Formula; Space group; System; Theory; Remark; Result
solid AlCe(OtBu)7; -; molecular crystal, space group R3, 1 formula unit per primitive cell; PBE0-D4//rev-vdW-DF2; "the same calculation in rev-vdW-DF2 missed its lab check on differences between like compounds; melting and decomposition are ignored; this method overstates metal-organics' vapor pressures, on average over tenfold"; "log10(p_vap/Pa) at 25 °C -2.9; log10(p_vap/Pa) at 175 °C 4.1; log10(p_vap/Pa) at 225 °C 5.5; log10(p_vap/Pa) at 275 °C 6.7; equilibrium sublimation temperature at p = 1 Torr 392 K"
a-In₂O₃; -; "O atom (bonded to 4 In; 2.74 Å from the defect) at interstitial H (charge -1; as a hydroxyl; nearest metals In at 2.6 Å, In at 2.7 Å, In at 2.7 Å, In at 2.7 Å and In at 2.9 Å)"; r²SCAN; "such values missed their lab check; a learned potential made the glass; it may ionize in a larger cell; metals trap two of the electrons, and in HSE06 such forms are almost never as stable as charge +1"; "¹⁷O NMR quadrupolar coupling parameter C_Q 2.52 MHz; EFG tensor asymmetry 0.53"
MgSiO₃ (amorphous); -; reaction Si-O + H2 → Si-H + H-O of one molecule with one Si-O bond, at one typical 1.63 Å bond of the attacked SiO4 unit, leaving O shared by 1 Si and 2 Mg, its other bonds at 117° and 125° to this one; r²SCAN+rVV10; "barely checked against measurements; a learned potential made the glass; other bonds change too; probably about 0.2 eV too low, to judge by coupled cluster on molecules; the search is unsure in glasses with a metal; the highest of 3 saddles; includes the molecule's move from another atom, where it may react more easily; a higher saddle may lie on the way"; E_TS − E(lowest state of the molecule beside the bond) 2.09 eV
zircon-type HfSiO₄; -; P–vacancy defect pair (P(Si)–V(O)), charge 0, spin 1/2, about Cs symmetry, nucleus: Hf with 7 O at 2.11 to 2.26 Å, with the most spin; PBEsol on HSE06 geometries; this charge is never the stable one; spin density integrated over the atom's Voronoi cell 0.319 electrons
monoclinic ZrO2; P21/c; Ge on Zr's site next to Ge on Zr's site, charge -1, spin 1/2, about C1 symmetry, nucleus: O with 1 Ge at 1.83 Å and 2 Zr at 2.11 to 2.18 Å, 1.83 Å from the atom with the most spin; DD-PBE0 on HSE06 geometries; this charge is never the stable one; "¹⁷O A_iso -50.9 MHz; ¹⁷O dipolar hyperfine coupling T (A∥ = a_iso + 2T) -11.4 MHz; electric quadrupole interaction constant eQV_zz/h of O-17 -4.79 MHz; spin density integrated over the atom's Voronoi cell 0.068 electrons"
hexagonal La₂O₃; -; La-site B (B(La)); HSE; "r2SCAN misplaces the host's 4f levels; the carriers may be the host's own; a charge may not be stable; the host's gap may be too narrow"; "trap level E_t − E_v (3+/2+) 0.81 eV; trap depth E_c − E_t (3+/2+) 4.42 eV; trap level E_t − E_v (2+/0) 1.27 eV; trap depth E_c − E_t (2+/0) 3.96 eV"
gaseous Ir(cod)(C5H5); -; from the crystal with space group P21/c, 4 formula units per primitive cell, hypothetical packing copied from the Co analogue; rev-vdW-DF2; -; lowest harmonic frequency ω_min 18 cm⁻¹
Ti(N(CH3)2)2Cl2 adsorbed on Si-terminated C54-TiSi2(111) precovered with 13.9 H per nm²; -; supercell area of 1.36 nm²; r²SCAN+rVV10//rev-vdW-DF2; "the same calculation in rev-vdW-DF2 missed its lab check on clean surfaces; the surface itself rearranges; may include a further rebuilding of the surface; it binds differently on the clean surface"; adsorption energy relative to that on the clean surface (positive = destabilized) 1.16 eV